{"compound": "adatom of vanadium on free-standing monolayer 2H-MoS2", "method": "rev-vdW-DF2", "remark": "such values missed their lab check", "transition level above valence band (+2/+1) [eV]": -0.48, "transition level below conduction band (+2/+1) [eV]": 2.21, "transition level relative to the vacuum level (+2/+1) [eV]": -6.64, "transition level above valence band (+1/0) [eV]": 0.68, "transition level below conduction band (+1/0) [eV]": 1.05, "transition level relative to the vacuum level (+1/0) [eV]": -5.48}
{"compound": "zinc-blende AlAs", "system": "Cr substituting for Al (Cr_{Al}), lowest-energy configuration for each charge state", "method": "DD-r2SCAN", "remark": "not checked against measurements", "transition level above valence band (+1/0) [eV]": 0.49, "pressure coefficient of the transition level's height above the valence band (+1/0) [meV/GPa]": 8, "pressure coefficient of the transition level's depth below the conduction band (+1/0) [meV/GPa]": -26}
{"compound": "4H-SiC", "system": "N–C complex (N_{C}–C_{Si}), lowest-energy configuration for each charge state", "method": "DD-r2SCAN", "remark": "not checked against measurements", "transition level above valence band (0/-1) [eV]": 3.03, "pressure coefficient of the transition level's height above the valence band (0/-1) [meV/GPa]": 2, "pressure coefficient of the transition level's depth below the conduction band (0/-1) [meV/GPa]": 1}
{"compound": "c-BN", "system": "antisite N on the B sublattice (N_{B}), overall spin moment 0 μB when the defect charge is 0, 1 μB when it is -1", "method": "HSE06", "transition level above valence band (0/-1) [eV]": 4.79, "transition level below conduction band (0/-1) [eV]": 0.99}
{"compound": "baddeleyite-type HfO2", "system": "W substituting for Hf (W_{Hf})", "method": "DD-RSH-CAM", "remark": "spin-orbit coupling matters here, and is left out; less sure for a partly filled d or f shell", "transition level above valence band (-1/-3) [eV]": 6.18, "transition level below conduction band (-1/-3) [eV]": 0.66, "transition level above valence band (-3/-4) [eV]": 6.44, "transition level below conduction band (-3/-4) [eV]": 0.40}
{"compound": "rock-salt MgO", "system": "Na–Ga complex (Na_{Mg}–Ga_{Mg}), lowest-energy configuration for each charge state", "method": "HSE06", "remark": "the pair may not be bound; not checked against measurements", "transition level above valence band (0/-2) [eV]": 6.06, "pressure coefficient of the transition level's height above the valence band (0/-2) [meV/GPa]": 57, "pressure coefficient of the transition level's depth below the conduction band (0/-2) [meV/GPa]": 7}
{"compound": "cubic CdMg3Te4", "space_group": "#215", "system": "Li substituting for Cd (Li_{Cd}), atomically ordered alloy", "method": "HSE06", "remark": "spin-orbit coupling matters here, and is left out; a lower state may be missing; the host's gap may be too narrow; not checked against measurements", "transition level above valence band (+1/-1) [eV]": 0.27, "transition level below conduction band (+1/-1) [eV]": 2.48}
{"compound": "zinc-blende GaAs", "space_group": "#216", "system": "vacancy–Te complex (V_{As}–Te_{As}), overall spin moment 1 μB when the defect charge is +1, 0 μB when it is 0", "method": "HSE06", "remark": "one charge is never the lowest (negative U)", "transition level above valence band (+1/0) [eV]": 0.36, "transition level below conduction band (+1/0) [eV]": 0.99}
{"compound": "zircon-type HfSiO4", "system": "Gd substituting for Si (Gd_{Si})", "method": "G₀W₀@r2SCAN + r2SCAN relaxation energies", "remark": "a charge may not be stable; the host's gap may be too narrow; the carriers probably lie mostly on the host's atoms; not converged with the cell's size; not checked against measurements; 4f levels left out", "transition level above valence band (+2/+1) [eV]": 0.82}
{"compound": "ferroelectric NbLiO3", "space_group": "#161", "system": "Mn substituting for Li (Mn_{Li})", "method": "HSE06", "remark": "a less sure level; less sure for a partly filled d or f shell; a charge may not be stable; the carriers may be the host's own; the host's gap is unsure; this method missed its lab check", "transition level above valence band (+5/+4) [eV]": 0.50, "transition level below conduction band (+5/+4) [eV]": 4.63, "transition level above valence band (+4/+3) [eV]": 0.58, "transition level below conduction band (+4/+3) [eV]": 4.55}
{"compound": "w-AlN", "system": "Ti substituting for Al (Ti_{Al}), overall spin moment 1 μB when the defect charge is 0, 2 μB when it is -1", "method": "HISS", "remark": "this method missed its lab check", "transition level above valence band (0/-1) [eV]": 5.31, "transition level below conduction band (0/-1) [eV]": 1.31}
{"compound": "monoclinic Al7GaN8", "space_group": "#8", "system": "Pd interstitial (Pd_{i}), atomically ordered alloy", "method": "r2SCAN with HSE06 band edges", "remark": "a lower state may be missing; less sure for a partly filled d or f shell; an unsure finite-size correction; the host's gap may be too narrow", "transition level above valence band (+3/+2) [eV]": 0.47, "transition level below conduction band (+3/+2) [eV]": 4.76, "transition level above valence band (+2/+1) [eV]": 1.51, "transition level below conduction band (+2/+1) [eV]": 3.72}
{"compound": "beta-Si3N4", "space_group": "#176", "system": "H–Ge complex (H_{i}–Ge_{Si}), total magnetic moment 1 μB for q = -2 and 0 μB for q = -3, metastable configuration at q = -2", "method": "HSE06", "remark": "it has rearranged away from the named sites; one charge is never the lowest (negative U); the pair isn't bound at some charges", "transition level above valence band (-2/-3) [eV]": 4.55, "transition level below conduction band (-2/-3) [eV]": 1.22}
{"compound": "tetragonal PbTiO3", "space_group": "P4mm", "system": "Nb on Pb's site", "method": "G₀W₀@r2SCAN + r2SCAN relaxation energies", "remark": "less sure for a partly filled d or f shell; the host's gap is unsure; not converged with the cell's size; not checked against measurements", "transition level above valence band (+3/+2) [eV]": 1.96}
{"compound": "additional ruthenium atom in the amorphous Ge2As3Se5 matrix", "system": "averaged over the lowest-energy site in each cell", "method": "r2SCAN+rVV10 on r2SCAN geometries", "remark": "not checked against measurements; a learned potential made the glass; the guest binds to a flaw of the glass in some cells; charge or spin leaves the guest in some cells; a charge between them is left out, as it didn't stay on the guest; inside a band", "transition level above valence band (+4/+2) [eV]": -0.51}
{"compound": "Mn on W's site beside O on Se's site in free-standing monolayer 2H-WSe2", "method": "r2SCAN+rVV10", "remark": "such values missed their lab check", "transition level above valence band (-1/-2) [eV]": 2.16, "transition level below conduction band (-1/-2) [eV]": -0.45, "transition level relative to the vacuum level (-1/-2) [eV]": -3.19}
{"compound": "zinc-blende ZnS", "space_group": "#216", "system": "Pt interstitial (Pt_{i})", "method": "DD-RSH-CAM", "remark": "a lower state may be missing; spin-orbit coupling matters here, and is left out; less sure for a partly filled d or f shell; this method missed its lab check", "transition level above valence band (+2/0) [eV]": 1.16, "transition level below conduction band (+2/0) [eV]": 2.94}
{"compound": "interstitial B inside the layer in free-standing monolayer InSe", "method": "r2SCAN+rVV10", "remark": "the same atoms are lower as another defect; such values missed their lab check", "transition level above valence band (+1/0) [eV]": 1.10, "transition level below conduction band (+1/0) [eV]": 0.97, "transition level relative to the vacuum level (+1/0) [eV]": -5.17, "transition level above valence band (0/-1) [eV]": 1.61, "transition level below conduction band (0/-1) [eV]": 0.46, "transition level relative to the vacuum level (0/-1) [eV]": -4.66}
{"compound": "Al_ad on free-standing ML GaTe", "method": "rev-vdW-DF2", "remark": "the same atoms are lower as another defect; such values missed their lab check", "transition level above valence band (+1/0) [eV]": 1.04, "transition level below conduction band (+1/0) [eV]": 0.42, "transition level relative to the vacuum level (+1/0) [eV]": -4.46}
{"compound": "diamond cubic Si", "space_group": "Fd-3m", "system": "Pt on Si's site next to Sb on Si's site, in its lowest form at each charge", "method": "HSE06", "remark": "the spin is unsure", "transition level above valence band (+1/0) [eV]": 0.58, "pressure coefficient of the transition level's height above the valence band (+1/0) [meV/GPa]": 3, "pressure coefficient of the transition level's depth below the conduction band (+1/0) [meV/GPa]": -21}
{"compound": "cubic AlGa7As8", "space_group": "#216", "system": "Na interstitial (Na_{i}), atomically ordered alloy", "method": "HSE06 + a hydrogenic model with r2SCAN's band mass", "remark": "a lower state may be missing; spin-orbit coupling matters here, and is left out; this method missed its lab check", "transition level above valence band (+1/0) [eV]": 1.48, "transition level below conduction band (+1/0) [eV]": 0.00}
{"compound": "luzonite AlGa3As4", "system": "Re substituting for Al (Re_{Al}), atomically ordered alloy", "method": "r2SCAN with HSE06 band edges", "remark": "spin-orbit coupling matters here, and is left out; less sure for a partly filled d or f shell; a charge may not be stable", "transition level above valence band (+2/+1) [eV]": 0.07, "transition level below conduction band (+2/+1) [eV]": 1.60, "transition level above valence band (0/-1) [eV]": 1.63, "transition level below conduction band (0/-1) [eV]": 0.04}
{"compound": "adsorbed Pt atom (Pt_ad) on free-standing monolayer 1T-PtS2", "method": "HSE06", "remark": "such values missed their lab check", "transition level above valence band (+1/0) [eV]": 0.51, "transition level below conduction band (+1/0) [eV]": 2.18, "transition level relative to the vacuum level (+1/0) [eV]": -6.51, "transition level above valence band (0/-1) [eV]": 2.50, "transition level below conduction band (0/-1) [eV]": 0.19, "transition level relative to the vacuum level (0/-1) [eV]": -4.52}
{"compound": "ZrHfO4", "space_group": "#7", "system": "vacancy–vacancy complex (V_{Zr}–V_{O}), on the O sublattice with 1 Hf and 2 Zr neighbours, average bond length 2.11 Å, total magnetization 0 μB for q = 0 and 1 μB for q = -1", "method": "r2SCAN", "remark": "one charge is never the lowest (negative U); this method missed its lab check", "transition level above valence band (0/-1) [eV]": 0.65, "transition level below conduction band (0/-1) [eV]": 3.82}